DFT results

tetragonal Ag-Zn-Al compound Ag2Zn5Al [I4/mmm, no. 139] / MACE-MPA-0 (machine-learned potential) / modulus of rigidity (Hill average) 16.26 GPa / Young's modulus E in the Hill approximation 45.39 GPa / C11 93.59 GPa / C12 66.35 GPa / C13 59.03 GPa / C33 99.33 GPa
trigonal magnesium beryllium phosphide (MgBe2P2) [P-3m1, no. 164] / GGA-PBEsol / modulus of rigidity (Hill average) 60.40 GPa / Young's modulus E in the Hill approximation 149.0 GPa / C11 201.6 GPa / C12 47.22 GPa / C13 39.56 GPa
MgHf3C4 [Pm-3m] / MACE-MPA-0 (machine-learned potential) / modulus of rigidity (Hill average) 136.6 GPa / Young's modulus E in the Hill approximation 337.4 GPa / C11 425.6 GPa / C12 105.0 GPa / C44 122.8 GPa / Poisson's ratio (Voigt–Reuss–Hill average) 0.235
monoclinic ordered Cs0.5Rb0.5CuBr0.5Cl1.5 [Cm, no. 8] / GGA-PBEsol / modulus of rigidity (Hill average) 9.58 GPa / Young's modulus E in the Hill approximation 25.43 GPa / Poisson's ratio (Voigt–Reuss–Hill average) 0.327 / v_L (polycrystal) 3.036 km/s / transverse sound velocity v_t of the polycrystalline aggregate 1.538 km/s
monoclinic potassium sodium nitride (KNa2N9) [C2/m, no. 12] / PET-OMat-S (machine-learned potential) / modulus of rigidity (Hill average) 8.45 GPa / Young's modulus E in the Hill approximation 22.42 GPa / frequency of the highest optical mode at Γ in the computed cell 2206 cm-1 / ΔE_mix vs. R-3m KN3 and R-3m NaN3 3.092 meV per atom / Poisson's ratio (Voigt–Reuss–Hill average) 0.327 / v_L (polycrystal) 4.366 km/s
tetragonal zinc lead phosphide (ZnPbP2) [I-42d, no. 122] / PET-MAD-S 1.6 (machine-learned potential) / modulus of rigidity (Hill average) 32.29 GPa / Young's modulus E in the Hill approximation 82.98 GPa / C11 91.88 GPa / C12 49.58 GPa / C13 50.67 GPa / C33 92.83 GPa
tetragonal silver zinc zirconium telluride (Ag2ZnZrTe4) [I-4, no. 82] / SevenNet-l3i5 (machine-learned potential) / modulus of rigidity (Hill average) 8.01 GPa / Young's modulus E in the Hill approximation 22.41 GPa / C11 42.74 GPa / C12 34.01 GPa / C13 33.96 GPa / C33 45.19 GPa
monoclinic ordered In0.25Ga0.25Al0.5Sb [Cm, no. 8] / PET-OMAD-S (machine-learned potential) / modulus of rigidity (Hill average) 25.49 GPa / Young's modulus E in the Hill approximation 65.03 GPa / frequency of the highest optical mode at Γ in the computed cell 310.0 cm-1 / Poisson's ratio (Voigt–Reuss–Hill average) 0.276 / empirically estimated Vickers hardness 3.849 GPa / v_L (polycrystal) 4.064 km/s
cubic chromium nickel sulfide (CrNi3S4) [P-43m, no. 215] / MACE-MPA-0 (machine-learned potential) / modulus of rigidity (Hill average) 19.34 GPa / Young's modulus E in the Hill approximation 52.13 GPa / C11 105.3 GPa / C12 32.84 GPa / C44 12.35 GPa / Poisson's ratio (Voigt–Reuss–Hill average) 0.348
monoclinic iridium bismuth phosphide (IrBiP) [P21/c, no. 14] / PET-OMat-S (machine-learned potential) / modulus of rigidity (Hill average) 70.12 GPa / Young's modulus E in the Hill approximation 177.9 GPa / frequency of the highest optical mode at Γ in the computed cell 452.0 cm-1 / Poisson's ratio (Voigt–Reuss–Hill average) 0.269 / v_L (polycrystal) 4.337 km/s / transverse sound velocity v_t of the polycrystalline aggregate 2.439 km/s
Ga2TeSe [R3m] / rev-vdW-DF2 / modulus of rigidity (Hill average) 16.04 GPa / Young's modulus E in the Hill approximation 40.24 GPa / C11 77.31 GPa / C12 18.98 GPa / C13 11.93 GPa
MoNi2 [P6/mmm] / MACE-MPA-0 (machine-learned potential) / modulus of rigidity (Hill average) 92.02 GPa / Young's modulus E in the Hill approximation 246.9 GPa / C11 384.9 GPa / C12 186.0 GPa / C13 162.3 GPa / C33 575.7 GPa
monoclinic cesium thallium potassium iodide (CsTlK2I4) [P2/m, no. 10] / SevenNet-l3i5 (machine-learned potential) / modulus of rigidity (Hill average) 3.10 GPa / Young's modulus E in the Hill approximation 8.40 GPa / Poisson's ratio (Voigt–Reuss–Hill average) 0.357 / v_L (polycrystal) 1.892 km/s / transverse sound velocity v_t of the polycrystalline aggregate 0.893 km/s / Debye temperature Θ_D from the average sound velocity 81.56 K
Pd5Pb [C2/m] / PET-MAD-S 1.6 (machine-learned potential) / modulus of rigidity (Hill average) 35.57 GPa / Young's modulus E in the Hill approximation 98.43 GPa / Poisson's ratio (Voigt–Reuss–Hill average) 0.384 / v_L (polycrystal) 3.866 km/s / transverse sound velocity v_t of the polycrystalline aggregate 1.679 km/s / Debye temperature Θ_D from the average sound velocity 223.1 K
orthorhombic V-Ti-Re compound V9Ti2Re [Cmmm, no. 65] / PET-OMat-S (machine-learned potential) / modulus of rigidity (Hill average) 22.02 GPa / Young's modulus E in the Hill approximation 63.18 GPa / frequency of the highest optical mode at Γ in the computed cell 262.9 cm-1 / ΔE_mix vs. P4/mmm V3Re and P4/mmm V3Ti -3.371 meV per atom / Poisson's ratio (Voigt–Reuss–Hill average) 0.435 / v_L (polycrystal) 5.119 km/s
tetragonal Ta-Cr-Mn compound Ta2CrMn [P4/mmm, no. 123] / SevenNet-0 (machine-learned potential) / modulus of rigidity (Hill average) 33.97 GPa / Young's modulus E in the Hill approximation 97.33 GPa / C11 366.3 GPa / C12 178.9 GPa / C13 178.4 GPa / C33 363.9 GPa